| Formula | Symmetry | System | Method | WF [eV] | experimental value |
|---|---|---|---|---|---|
| hexagonal-diamond Ge | P63/mmc | (10-12) surface | r2SCAN meta-GGA | 4.79 | Ge (Fd-3m): work function = 4.83 eV (contact potential difference) |
| Ti5Ga2 | Imma | (011) surface | DFT (PBEsol) | 3.93 | - |
| hexagonal pentatitanium trisilicide | - | (112̄2) surface | r2SCAN meta-GGA | 3.91 | Ti5Si3 (P63/mcm): work function = 3.71 eV |
| Ta3Ir12Ge2 | C222 | (010) surface | r2SCAN meta-GGA | 4.66 | - |
| Ni₃Ga₂GeSi₃ | Pmmn, no. 59 | (100) surface, spin-unpolarized | r2SCAN meta-GGA | 4.87 | - |
| scandium tantalum carbide (Sc₆Ta₂C₇) | C2/m, no. 12 | (111) surface | r2SCAN meta-GGA | 3.31 | - |
| TaW2Pd | P42/mmc | (212) surface | r2SCAN meta-GGA | 4.28 | - |
| Ta₄Co₃Au₂ intermetallic | I4/mmm, no. 139 | (001) surface | r2SCAN meta-GGA | 4.43 | - |
| Ta₅Ag intermetallic | Cmmm, no. 65 | (010) surface | r2SCAN meta-GGA | 4.07 | - |
| YAu₃ intermetallic | Cmcm, no. 63 | (111) surface | r2SCAN meta-GGA | 3.86 | - |
| Sc₃PtIn₂ intermetallic | P3̄m1, no. 164 | (101̄1) surface | r2SCAN meta-GGA | 3.63 | - |
| BaSrIr intermetallic | P2₁/m, no. 11 | (001) surface | r2SCAN+rVV10 | 2.57 | - |
| Ca5Ga19Si | I4 | (120) surface | r2SCAN meta-GGA | 3.98 | - |
| Pd₂Al₅ intermetallic | I4/mmm, no. 139 | (105) surface | DFT (PBEsol) | 4.45 | - |
| rhodium telluride (Rh₃Te₈) | R3̄, no. 148 | (112̄0) surface | r2SCAN+rVV10 | 4.93 | - |
| Ba₄Ag₃Si₂₀ clathrate | - | (110) surface | r2SCAN meta-GGA | 3.67 | - |
| Ta₂NbW₆Os intermetallic | P4/mmm, no. 123 | (111) surface | r2SCAN meta-GGA | 4.49 | - |
| Ra6AgS5 | Cmcm | (131) surface | r2SCAN+rVV10 | 1.79 | - |
| CsAgHfTe3 | Cmcm | (010) surface | r2SCAN+rVV10 | 1.85 | - |
| Co₅Ir₂ intermetallic | C2/m, no. 12 | (112) surface | r2SCAN meta-GGA | 5.18 | - |
| Ti₁₄W₄B₄C₁₇ | R3̄m, no. 166 | (011̄5) surface | r2SCAN meta-GGA | 4.36 | - |
| niobium gold carbide (Nb₂Au₂C) | P3̄m1, no. 164 | (0001) surface | r2SCAN meta-GGA | 4.86 | - |
| hafnium antimonide (Hf₂Sb) | I4/mmm, no. 139 | (112) surface | r2SCAN meta-GGA | 3.94 | - |
| TiAl2Si | P42/mmc | (111) surface | r2SCAN meta-GGA | 4.18 | - |
| TiNbMo intermetallic | P3m1, no. 156 | (112̄0) surface | r2SCAN meta-GGA | 4.51 | - |
| Pt₂ZrAl intermetallic | P6₃/mmc, no. 194 | (112̄0) surface | DFT (PBEsol) | 4.51 | - |
| Pd2CuAg | P4/mmm | (104) surface | r2SCAN+rVV10 | 5.01 | - |
| Mo4NiPt3 | Pmmn | (122) surface | r2SCAN meta-GGA | 4.78 | - |
| neodymium nickel germanide (NdNiGe₃) | I4mm, no. 107 | (110) surface, spin-unpolarized | r2SCAN meta-GGA | 4.09 | - |
| Ni₆RuZn intermetallic | I4₁/amd, no. 141 | (103) surface | r2SCAN meta-GGA | 4.78 | - |
| hafnium zirconium carbide (HfZr₂C₂) | C2/c, no. 15 | (101̄) surface | r2SCAN meta-GGA | 3.23 | - |
| palladium antimonide (Pd₄Sb) | R3̄m, no. 166 | (202̄5) surface | r2SCAN meta-GGA | 4.80 | - |